DFT results

| Compound | Symmetry | System | Theory | Remark | Result | measured |
|---|---|---|---|---|---|---|
| CoNiSi4 | P4/mmm | substitutional arsenic on the silicon site, biaxial ε_∥ = -1% on (001), 25% As | r2SCAN | - | density of states within about 0.4 eV of the Fermi energy 0.275 states/eV per atom | - |
| ordered Ge0.9Sn0.1 | R3m | neutral germanium vacancy (site 6 of 9), supercell of 30 atoms, under tin-rich conditions | PBEsol | doubtful | E_form 2.48 eV | - |
| HfZrCSe | R3m | -2.4% biaxial strain in the (0001) plane | SCAN | - | density of states within about 0.4 eV of the Fermi energy 0.285 states/eV per atom | - |
| Ag2MgGeTe4 | Ama2 | - | PBEsol | - | density 5.498 g/cm^3; avg. NN distance r_NN 2.666 angstrom; a-axis lattice constant 8.976 angstrom; unit-cell edge length b 8.923 angstrom; c 12.42 angstrom; average bond length from Te to its 4 closest atoms 2.726 angstrom | - |
| WMoS2Se2 | Pm | two-dimensional (2D) nanosheet, N = 2 layers | SevenNet-l3i5+D3(BJ) (machine-learned potential) | - | cleavage energy 0.55 J/m² | - |
| Sr2ZnTeO6 | Fm-3m | - | PBEsol+U | - | Poisson's ratio (Voigt–Reuss–Hill average) 0.272; polycrystalline longitudinal elastic wave velocity v_l 6.162 km s⁻¹; polycrystalline transverse sound velocity 3.447 km s⁻¹; elastic Debye temperature θ_D 496.8 K | - |
| SnSi5C6 | R3 | neutral silicon vacancy (site 3 of 3), 24 atoms per supercell | rSCAN | doubtful: the moment doesn't fit the electron count, so bands are partly filled on this k-mesh | total spin moment per cell 2.865 Bohr magnetons; max. atomic spin moment m_s 0.380 Bohr magnetons | - |
| Zn2Sn3O8 | P6_3mc | neutral zinc vacancy (4-fold site), 26 atoms per supercell | LDA | - | computed largest gap near E_F 1.266 eV; computed HOMO-LUMO gap 0.141 eV | - |
| hexagonal MoP | - | (11-20) face, slab thickness = 6.5 Å | LDA | - | E_vac − E_F 4.97 eV | - |
| MoGeSi | P2_1/m | - | PBE | - | a-axis lattice constant 6.239 angstrom; unit-cell edge length b 3.409 angstrom; c 8.548 angstrom; density 7.186 g/cm^3; avg. NN distance r_NN 2.551 angstrom; angle between the a and c axes of the conventional cell 90.24 ° | - |
| MgCd4Se5 | R3m | (11-20) surface, 4.4 Å film | r²SCAN+D3(BJ) | - | E_vac − E_VBM 6.14 eV | - |
| Mn3PdTe4 | C2/m | Ni substituting for Mn (next to 2 Mn and 6 Te), 1 in 12 | PET-OMat-S (machine-learned potential) | - | ΔE_sub -0.01 eV | - |
| rock-salt TiN | - | (001) face, slab thickness = 19.1 Å | LDA | - | density of states within about 0.2 eV of the Fermi energy 0.415 states/eV per atom | - |
| GaAs | - | thin (110)-oriented layer, about 10 Å thick, with antimony in place of the outermost arsenic | PBE | - | computed min. direct gap 0.599 eV | - |
| Cs2ZnBr4 | Pnma | - | HSE06@PBE | - | computed largest gap near E_F 4.960 eV; computed HOMO-LUMO gap 4.960 eV | - |
| alpha-TiPt | - | (001) face, slab thickness = 14.5 Å | PW91 | doubtful: it includes the strain energy of another functional's geometry | E_surf 1.72 J/m² | - |
| SnGeO4 | I-4m2 | (100) surface, 3.9 Å film | HSE06@PBE | - | EA 4.96 eV | - |
| TiHfCN | R3m | neutral nitrogen vacancy (next to 3 Hf and 3 Ti), 32-atom supercell, referenced to the pure elements | r2SCAN | doubtful: it includes the strain energy of another functional's geometry | E_form 3.40 eV | - |
| CeAl2 | Fd-3m | neutral Al vacancy, 24-atom cell | PBEsol | - | average nearest-neighbor outward relaxation at the defect site -0.036 angstrom; maximum host-atom displacement Δr_max 0.091 angstrom | - |
| wurtzite InAs | - | neutral indium vacancy, -3% biaxial (0001) strain, 36-atom supercell, In-rich conditions | PW91 | doubtful: it includes the strain energy of another functional's geometry | E_form 2.39 eV | - |
| cubic CdSe | F-43m | (110) face, slab thickness = 4.3 Å | HSE06@PBE | - | computed VBM–CBM gap 2.69 eV | bulk CdSe (zincblende, F-43m): band gap 1.7 eV (300 K) |
| AuAgAl | R3m | (11-20) face, slab thickness = 5.9 Å | LDA | - | density of states within about 0.2 eV of the Fermi energy 0.302 states/eV per atom | - |
| K2Ga3 | I4/mmm | - | PBE | - | computed largest gap near E_F 0.322 eV; computed HOMO-LUMO gap 0.322 eV | - |
| In3P2Sb | I-4m2 | - | PET-OMat-S (machine-learned potential) | - | volume 29.6 Å^3/atom | - |
| cubic BaCl2 | Fm-3m | (111) face, slab thickness = 12.5 Å | r2SCAN | - | avg. NN distance r_NN 3.163 angstrom; film thickness measured between the outermost atomic centers 10.64 angstrom; shortest interatomic distance d_min 3.151 angstrom | - |
| CoAgSn2 | Pmn2_1 | (010) face, slab thickness = 6.9 Å | WC | - | E_vac − E_F 4.35 eV | - |
| ordered W0.5Mo0.5O3 | P4mm | neutral molybdenum-on-tungsten antisite, 32-atom supercell, referenced to the pure elements | PBE | doubtful | E_form 0.96 eV | - |
| MnP-type WP | - | (001) face, slab thickness = 12.5 Å | PBEsol | - | E_vac − E_F 4.90 eV | - |
| NaSnSb | P6_3mc | neutral tin vacancy, 24 atoms per supercell | PBEsol | doubtful: the moment doesn't fit the electron count, so bands are partly filled on this k-mesh | total spin moment per cell 0.710 Bohr magnetons; max. atomic spin moment m_s 0.088 Bohr magnetons | - |
| Mn3Si | Fm-3m | (110) face, slab thickness = 8.0 Å | revPBE | doubtful | magnetic moment per atom 0.95 μ_B/atom | - |
| YSc2InN4 | R-3m | substitutional carbon on the nitrogen site (next to 3 In and 3 Sc), 6.25% C-doped | PBEsol | - | a-axis lattice constant 3.286 angstrom; c 31.73 angstrom; mean distance between the dopant and its 6 nearest neighbours 2.289 angstrom; per-atom volume change ΔV/V_0 0.701 % | - |
| AuBe | P213 | (001) surface, 4.7 Å film | r²SCAN+D3(BJ)-ATM | - | E_vac − E_F 4.73 eV | - |